Calculated properties

Crystal & System & Method & Remark & Thermochemical threshold E$_{th}$(0 K) [eV] \\
\hline
gas-phase dissociative ionization e⁻ + PdCpH → PdH + Cp⁺ + 2 e⁻ & - & r2SCAN-D4//ωB97X-D3(BJ) & not checked against measurements & 10.31 \\
gas-phase dissociative ionization e⁻ + Hdmae → NMe2⁺ (rearranged) + CH2CH2OH + 2 e⁻ & parent molecule: 2-dimethylaminoethanol & CCSD(T)//ωB97X-D3(BJ) & - & 9.18 \\
the gas-phase ion-pair formation e⁻ + InH(NMe2) → InH⁻ + NMe2⁺ (rearranged) + e⁻ & - & CCSD(T)//ωB97X-D3(BJ) & not checked against measurements & 6.54 \\
reaction HfCl$_3$(NSi$_2$H$_6$)(g) + e⁻ → HfCl$_3$⁺(g) + NSi$_2$H$_6$(g) + 2e⁻ & - & CCSD(T)//ωB97X-D3(BJ) & not checked against measurements & 12.88 \\